HfTiMoCu (F-43m) by r2SCAN meta-GGA -> electron-phonon resistivity at 300 K 19 μΩ·cm
ZrNbMoN3 (P6322) by r2SCAN meta-GGA -> electron-phonon resistivity at 300 K 71 μΩ·cm
Mg2AuAg (No. 225) by DFT (PBEsol) -> electron-phonon resistivity at 300 K 5 μΩ·cm
TaNbN (P-3m1) by r2SCAN meta-GGA -> electron-phonon resistivity at 300 K 19 μΩ·cm
MgRh6Si4 (No. 187) by r2SCAN meta-GGA -> electron-phonon resistivity at 300 K 25 μΩ·cm
C14 Be2W by r2SCAN meta-GGA -> electron-phonon resistivity at 300 K 35 μΩ·cm
Ti3Sn (No. 139) by DFT (PBEsol) -> electron-phonon resistivity at 300 K 56 μΩ·cm
Pt3Au (P4/mmm) by r2SCAN meta-GGA -> electron-phonon resistivity at 300 K 14 μΩ·cm
MgRh5 (P-62m) by DFT (PBEsol) -> electron-phonon resistivity at 300 K 30 μΩ·cm
TiZrMoIr (No. 216), lattice parameters set to TiTaMoIr values by DFT (PBEsol) -> electron-phonon resistivity at 300 K 23 μΩ·cm
RuNi4Al5 (No. 123) by DFT (PBEsol) -> electron-phonon resistivity at 300 K 10 μΩ·cm
YHf2B6 (P6/mmm) by r2SCAN meta-GGA -> electron-phonon resistivity at 300 K 7 μΩ·cm
CuGeTe (No. 31) by r2SCAN meta-GGA -> electron-phonon resistivity at 300 K 34 μΩ·cm
Ca4GeP (No. 123) by DFT (PBEsol) -> electron-phonon resistivity at 300 K 32 μΩ·cm
LaAuAl5 (No. 123) by r2SCAN meta-GGA -> electron-phonon resistivity at 300 K 23 μΩ·cm
Y2Lu2O (No. 123) by r2SCAN meta-GGA -> electron-phonon resistivity at 300 K 81 μΩ·cm
Ta2MoCN2 (No. 40) by DFT (PBEsol) -> electron-phonon resistivity at 300 K 27 μΩ·cm
Ta2NbGeSi5 (No. 5) by DFT (PBEsol) -> electron-phonon resistivity at 300 K 35 μΩ·cm
Mg6LaHf (P4/mmm) by DFT (PBEsol) -> electron-phonon resistivity at 300 K 31 μΩ·cm
Zr2In (No. 139) by DFT (PBEsol) -> electron-phonon resistivity at 300 K 32 μΩ·cm
Ta2Mo4C3N3 (P3m1) by DFT (PBEsol) (remark: doubtful) -> electron-phonon resistivity at 300 K 31 μΩ·cm
CuLa2N2 (No. 139) by r2SCAN meta-GGA -> electron-phonon resistivity at 300 K 22 μΩ·cm
CaRu2C2 (No. 70) by r2SCAN meta-GGA -> electron-phonon resistivity at 300 K 31 μΩ·cm
CaIrAg (No. 74) by DFT (PBEsol) -> electron-phonon resistivity at 300 K 62 μΩ·cm
HfZrO (P3m1) by r2SCAN meta-GGA -> electron-phonon resistivity at 300 K 23 μΩ·cm
NiCu2Al3 (No. 164) by r2SCAN meta-GGA -> electron-phonon resistivity at 300 K 6 μΩ·cm
BaSrCuZn (R3m) by DFT (PBEsol) -> electron-phonon resistivity at 300 K 30 μΩ·cm
CrB-type VB (Cmcm) by DFT (PBEsol) -> electron-phonon resistivity at 300 K 9 μΩ·cm; vs measured: resistivity 35 μΩ cm (approximate)
Sc6AlSn (P4/mmm) by DFT (PBEsol) -> electron-phonon resistivity at 300 K 78 μΩ·cm
Sc4HfRu (No. 123) by DFT (PBEsol) -> electron-phonon resistivity at 300 K 75 μΩ·cm
Mg2ScZrAu2In2 (No. 115) by DFT (PBEsol) -> electron-phonon resistivity at 300 K 42 μΩ·cm
TaRh7 (No. 225) by r2SCAN meta-GGA -> electron-phonon resistivity at 300 K 11 μΩ·cm